{"formula": "diamond cubic Si", "sg": "Fd-3m", "case": "vacancy of Si next to interstitial H, charge 0, Cs symmetry, local vibrational mode: the 3rd highest of 3, a bend or wag of H across its bond to Si", "xc": "DFT-r2SCAN", "kinetic energy distribution (KED) fraction for the H atom in the defect": 0.77, "mode KE fraction on one Si (1.49 Å from defect H)": 0.10, "angle of the mode eigenvector to a ⟨111⟩ axis at the defect's hydrogen atom [degrees]": 23}
{"formula": "beta-Si3N4", "case": "defect pair of a P atom occupying a Si lattice site and a C atom occupying a Si lattice site, charge -1, C1 symmetry, local vibrational mode: the 4th highest of 5, in a phonon gap", "xc": "DFT-r2SCAN", "fraction of the mode's kinetic energy on a nearby N atom": 0.03, "kinetic energy distribution (KED) fraction for the C atom in the defect": 0.02}
{"formula": "alpha-quartz SiO2", "sg": "P3_221", "case": "defect pair of the F interstitial and a B atom occupying a Si lattice site, charge -1, C1 symmetry, local vibrational mode: the 4th highest of 4, in a phonon gap", "xc": "DFT-r2SCAN", "remark": "may lie within the host's longitudinal optical band", "mode kinetic energy fraction on the larger contributor of 2 nearby Si atoms": 0.26, "fractional contribution to the kinetic energy of the mode from one oxygen atom located 1.37 Å from the defect boron": 0.20, "kinetic energy distribution (KED) fraction for the B atom in the defect": 0.18, "fraction of the mode's kinetic energy on a nearby Si atom (smaller contribution of 2 such atoms)": 0.15, "fractional contribution to the kinetic energy of the mode from one oxygen atom located 1.36 Å from the defect boron": 0.12}
{"formula": "GaN", "case": "defect pair of the H interstitial and an Al atom occupying a Ga lattice site, charge -1, Cs symmetry, local vibrational mode: the 3rd highest of 6", "xc": "DFT-r2SCAN", "kinetic energy distribution (KED) fraction for the H atom in the defect": 0.95, "angle of the mode eigenvector to the crystallographic c axis at the defect's hydrogen atom [degrees]": 7}
{"formula": "monoclinic HfO2", "sg": "P2_1/c", "case": "defect pair of a Si atom occupying a Hf lattice site and a Ba atom occupying a Hf lattice site, charge -2, C1 symmetry, local vibrational mode: the highest of 2, mainly a stretch of O-Si", "xc": "DFT-r2SCAN", "fractional contribution to the kinetic energy of the mode from one oxygen atom located 1.67 Å from the defect silicon": 0.74, "kinetic energy distribution (KED) fraction for the Si atom in the defect": 0.13, "fractional contribution to the kinetic energy of the mode from one oxygen atom located 1.88 Å from the defect silicon": 0.03, "fractional contribution to the kinetic energy of the mode from one oxygen atom located 1.64 Å from the defect silicon": 0.02}
{"formula": "AlAs", "case": "defect pair of a Si atom occupying an Al lattice site and an O atom occupying an As lattice site, charge +1, C3v symmetry, local vibrational mode: the highest of 5, 2-fold degenerate", "xc": "DFT-r2SCAN", "kinetic energy distribution (KED) fraction for the O atom in the defect": 0.75, "fractional contribution to the mode's kinetic energy from the largest contributor of 3 aluminum atoms 1.92 Å from the defect's oxygen": 0.07, "fractional contribution to the mode's kinetic energy from the 2nd largest contributor of 3 aluminum atoms 1.92 Å from the defect's oxygen": 0.07, "fractional contribution to the mode's kinetic energy from the 3rd largest contributor of 3 aluminum atoms 1.92 Å from the defect's oxygen": 0.07}
{"formula": "4H-SiC", "sg": "P6_3mc", "case": "defect pair of the O interstitial and a C self-interstitial, 4H polytype, charge 0, C1 symmetry, local vibrational mode: the 5th highest of 6, mostly of atoms other than the defect's C and O, in a phonon gap", "xc": "DFT-r2SCAN", "E_kin(atom)/E_kin(mode) for one C at 1.52 Å from the defect C": 0.30, "fraction of the mode's kinetic energy on a nearby C atom": 0.20, "mode KE fraction on one Si (1.98 Å from defect C)": 0.15, "kinetic energy distribution (KED) fraction for the C atom in the defect": 0.06, "mode KE fraction on one C (1.48 Å from defect O)": 0.05}
{"formula": "molybdenite (MoS2)", "sg": "P6_3/mmc", "case": "defect pair of a vacant S site and a C atom occupying a S lattice site, 2H polytype, at the measured lattice, charge -2, C3v symmetry, local vibrational mode: the 2nd highest of 2", "xc": "DFT-r2SCAN", "kinetic energy distribution (KED) fraction for the C atom in the defect": 0.67, "kinetic energy fraction of the mode localised on the largest contributor of the 3 Mo neighbours at 1.97 Å from the defect C": 0.07, "mode KE fraction on one Mo at 1.97 Å from defect C (2nd highest of 3 values)": 0.07, "3rd largest fractional contribution to the mode kinetic energy among the 3 Mo neighbors 1.97 Å away from the C of the defect": 0.07, "angle of the mode eigenvector to the crystallographic c axis at the defect's carbon atom [degrees]": 0}
{"formula": "InGaZnO4", "sg": "P2/m", "case": "defect pair of Zn on the Ga site and a Si atom occupying a Ga lattice site, Ga and Zn ordered in rows, charge 0, C1 symmetry, local vibrational mode: the 2nd highest of 4", "xc": "DFT-r2SCAN", "kinetic energy distribution (KED) fraction for the Si atom in the defect": 0.39, "fractional contribution to the kinetic energy of the mode from one oxygen atom located 1.64 Å from the defect silicon": 0.32, "fractional contribution to the kinetic energy of the mode from one oxygen atom located 1.67 Å from the defect silicon": 0.13, "fractional contribution to the kinetic energy of the mode from one oxygen atom located 1.63 Å from the defect silicon": 0.12}
{"formula": "HfZrO4", "sg": "Pc", "case": "defect pair of the H interstitial and a Ta atom occupying a Hf lattice site, polar orthorhombic phase, Hf and Zr in alternate (001) planes, charge 0, C1 symmetry, local vibrational mode: the highest of 3, mainly a stretch of Ta-H", "xc": "DFT-r2SCAN", "kinetic energy distribution (KED) fraction for the H atom in the defect": 0.99}
{"formula": "2H-WS2", "sg": "P63/mmc", "case": "interstitial H, 2H polytype, at the measured lattice, charge -1, Cs symmetry, local vibrational mode: the 4th highest of 4, mostly of atoms other than the defect's H, in a phonon gap", "xc": "DFT-r2SCAN", "fractional contribution to the kinetic energy of the mode from one sulfur atom located 1.48 Å from the defect hydrogen": 0.74, "kinetic energy distribution (KED) fraction for the H atom in the defect": 0.02}
{"formula": "sapphire (Al2O3)", "case": "defect pair of a C atom occupying an O lattice site and a C atom occupying an Al lattice site, charge -1, C1 symmetry, local vibrational mode: the 2nd highest of 3", "xc": "DFT-r2SCAN", "proportion of the vibrational mode's kinetic energy carried by the other atom of the defect's C pair": 0.37, "kinetic energy distribution (KED) fraction for one of the two C atoms in the defect": 0.31, "fractional contribution to the kinetic energy of the mode from one oxygen atom located 1.45 Å from the defect carbon": 0.05, "fractional contribution to the kinetic energy of the mode from one oxygen atom located 1.43 Å from the defect carbon": 0.05, "fractional contribution to the kinetic energy of the mode from one aluminum atom located 1.94 Å from the defect carbon": 0.04, "angle of the mode eigenvector to the crystallographic c axis at the second of the defect's two carbon atoms [degrees]": 74}